r²SCAN gives Si3Y4Zr [P-31m, #162] a closest Y–Si contact distance of 2.91 Å and a closest Zr–Si contact distance of 2.91 Å.
r2SCAN+rVV10 predicts that Ca2FeRuB2 [P-4m2] has a Re(ε) at 633 nm of -2.6 and an ε″(633 nm) of 11.
r²SCAN gives Mg8Ru [I4/mmm] a closest Mg–Ru contact distance of 2.76 Å and a shortest Mg–Mg bond length of 2.96 Å.
HSE06 gives Li8Sb2Se [Immm] a calculated minimum vertical gap between the valence and conduction bands of 1.28 eV, a calculated SOC-corrected band gap of 1.15 eV and a calculated min. direct gap (incl. SOC) of 1.24 eV.
r²SCAN predicts that SbO(AsO4) [P212121] has a bulk modulus B of 64.7 GPa.
r²SCAN gives Au5Y [F-43m, #216] a density of states at the Fermi level with spin-orbit coupling of 0.48 per eV per atom.
r²SCAN predicts that Ag2CuPd3 [P-3m1, #164] has an absorptive part ε2 of the interband dielectric function averaged from 800 to 2500 nm of 24.
r2SCAN+U predicts that CuFeO8P2 [P2_1/m, #11] has a 2p orbital population per O atom (occupied states) of 5.0 and a DOS-weighted average of E − E_VBM over occupied O 2p states of -3.12 eV.
r2SCAN+rVV10 shifted to the HSE06 gap gives C16H15ClN2OS [P-1] a refractive index at 589 nm for light polarized at 40° to b of 1.67, a n at 589 nm along the indicatrix axis 27° from the crystallographic c axis of 1.94 and a refractive index at 589 nm for light polarized at 53° to b of 1.97.
r²SCAN predicts that Ga4ScV2 [I4/mmm, #139] has a principal EFG component Vzz at the Sc site of 3.08 ×10²¹ V/m², an EFG asymmetry parameter η at the Sc site of 0.00, a Sc quadrupolar coupling constant CQ (absolute value) of 16.4 MHz, a highest Sc NQR frequency of 3.51 MHz, a principal EFG component Vzz at the V site of -4.82 ×10²¹ V/m² and an EFG asymmetry parameter η at the V site of 0.00.
r²SCAN gives Rh5SiTi2 [Pbam, #55] a ρλ product along the least favorable axis of 41.2 ×10⁻¹⁶ Ω m².
r²SCAN gives Pd2Pt [P-3m1, #164] a net spin moment of 0.4 μB/atom.
r2SCAN+rVV10 gives FePS3 [C2/m] a 3d orbital population per Fe atom (occupied states) of 6.4, a DOS-weighted average of E − E_VBM over occupied Fe 3d states of -3.16 eV, a 3p orbital population per P atom (occupied states) of 2.9, a 3p orbital population per S atom (occupied states) of 4.6 and a DOS-weighted average of E − E_VBM over occupied S 3p states of -3.75 eV.
r2SCAN+rVV10 predicts that Nb2S4Se2V [P3m1, #156] has a Nb 4d contribution to N(EF) in states per eV per Nb atom of 1.03, a V 3d contribution to N(EF) in states per eV per V atom of 0.064, a Se 4p contribution to N(EF) in states per eV per Se atom of 0.021 and a S 3p contribution to N(EF) in states per eV per S atom of 0.13.
r2SCAN+U shifted to the HSE06 gap predicts that KO12P3V2 [Cc, #9] has a calculated energy difference ΔE (absorption onset minus band gap) of 0.06 eV, an E_onset (direct absorption, α = 10/μm) of 2.87 eV, a direct optical absorption coefficient α at λ = 589 nm of 0.00 per μm and a theoretical maximum power conversion efficiency of a 0.5 μm thick solar cell from direct absorption of 7.1 %.
r²SCAN gives Co2SiZr [Cmcm, #63] a principal EFG component Vzz at the Co site of 5.23 ×10²¹ V/m², an EFG asymmetry parameter η at the Co site of 0.33, a Co quadrupolar coupling constant CQ (absolute value) of 53.1 MHz, a highest Co NQR frequency of 11.2 MHz, a principal EFG component Vzz at the Zr site of -2.97 ×10²¹ V/m² and an EFG asymmetry parameter η at the Zr site of 0.72.
r²SCAN predicts that SrPt5Au7 [Imm2] has an average volume of strontium atoms by Bader partitioning of 17.1 Å³, an average volume of platinum atoms by Bader partitioning of 17.6 Å³ and an average volume of gold atoms by Bader partitioning of 19.1 Å³.
r2SCAN+rVV10 gives CrCuTe4 [C2/m, #12] a 5p orbital population per Te atom (occupied states) of 4.3 and an occupied Te 5p band center relative to the Fermi level of -3.14 eV.
r²SCAN predicts that Hf4Ru5Ti [P4/mmm, #123] has an unscreened Drude plasma frequency ħω_p of 4.10 eV, a smallest principal value of unscreened ħω_p of 3.88 eV, an energy of the lowest-lying plasmon of 12.89 eV, a solar energy absorption of an opaque layer of 47 %, a light transmittance τv of a 10 nm layer of 18 % and a hyperbolic bandwidth of 0.00 eV.
r²SCAN predicts that N8Nb3Sc3Ti [R-3m, #166] has a principal EFG component Vzz at the Sc site of 1.09 ×10²¹ V/m², an EFG asymmetry parameter η at the Sc site of 0.55, a Sc quadrupolar coupling constant CQ (absolute value) of 5.77 MHz, a highest Sc NQR frequency of 1.20 MHz, a principal EFG component Vzz at the Ti site of -1.33 ×10²¹ V/m² and an EFG asymmetry parameter η at the Ti site of 0.00.
r²SCAN gives TiNbRhIr [I-4m2] a closest Nb–Rh contact distance of 2.75 Å, a closest Ti–Ir contact distance of 2.75 Å and a closest Ti–Rh contact distance of 2.75 Å.
r2SCAN+rVV10 gives CaCl4Eu [Cmmm, #65] a VB effective density of states at room temperature of 2.3e+21 cm^-3 and a spacing between the uppermost valence band and the next one of like spin of 0.00 eV.
r²SCAN predicts that CoGaSn2Te [P4/mmm] has a 3d orbital population per Co atom (occupied states) of 8.0, an occupied Co 3d band center relative to the Fermi level of -1.81 eV, a 4s orbital population per Ga atom (occupied states) of 1.5, an occupied Ga 4s band center relative to the Fermi level of -5.31 eV, a 4p orbital population per Ga atom (occupied states) of 1.8 and a 5s orbital population per Sn atom (occupied states) of 1.6.
r2SCAN+U shifted to the HSE06 gap gives CoPO4 [P21/c] a long-wavelength refractive index of 1.81, a high-frequency dielectric constant ε∞ of 3.27, an optical constant n at 589 nm of 1.90, a birefringence in the long-wavelength limit of 0.110, a birefringence at a wavelength of 589 nm of 0.136 and an Abbe number of 9.3.
r²SCAN predicts that CaO3Sn [R-3c, #167] has an electron effective mass in the ab plane of 0.44 m0 and a conduction-band effective mass along c of 0.35 m0.
r²SCAN gives Ga2La3 [P4/mbm, #127] an average volume of lanthanum atoms by Bader partitioning of 29.2 Å³ and an average volume of gallium atoms by Bader partitioning of 30.9 Å³.
r2SCAN+rVV10 gives C15H15MnN5O4 [P-1] a 2p orbital population per N atom (occupied states) of 3.3, a DOS-weighted average of E − E_VBM over occupied N 2p states of -5.82 eV, a 1s orbital population per H atom (occupied states) of 0.6 and a DOS-weighted average of E − E_VBM over occupied H 1s states of -6.89 eV.
r2SCAN+rVV10 shifted to the HSE06 gap predicts that Hg3MnTe4 [P-43m, #215] has a long-wavelength refractive index of 3.21, a high-frequency dielectric constant ε∞ of 10.3, an optical constant n at 589 nm of 3.82, an E_onset (direct absorption, α = 1/μm) of 0.84 eV, a calculated energy difference ΔE (absorption onset minus band gap) of 0.04 eV and an E_onset (direct absorption, α = 10/μm) of 1.95 eV.
r2SCAN+rVV10 gives Ag2Br6Re [R-3, #148] an effective mass of electrons of 2.60 m0.
HSE06 gives NiPd3 [Pmm2, #25] a calculated electronic band gap of 0.0 eV.
r²SCAN predicts that CuFe2Pt3 [P4/mmm, #123] has an average volume of iron atoms by Bader partitioning of 9.9 Å³, an average volume of platinum atoms by Bader partitioning of 17.5 Å³ and an average volume of copper atoms by Bader partitioning of 10.3 Å³.
r²SCAN gives Ba3Nb2O7 [I4/mmm, #139] a hyperbolic bandwidth of 0.51 eV and an absorptive part ε2 of the interband dielectric function averaged from 800 to 2500 nm of 7.1.